Simulation summary

| Compound | System | Functional | Remark | ⁶⁷Zn C_Q magnitude averaged over all sites [MHz] | Mean zinc-67 quadrupolar coupling magnitude C_Q for the 22 atoms with 4 oxygen nearest neighbours [MHz] |
|---|---|---|---|---|---|
| amorphous InGaZnO4 of low density (5.53 g/cm³) | 24 Zn atoms, defect-free, quenched sample 4 | HSE06 on r²SCAN geometries | such values missed their lab check; a learned potential made the glass | 23.9 | 24.4 |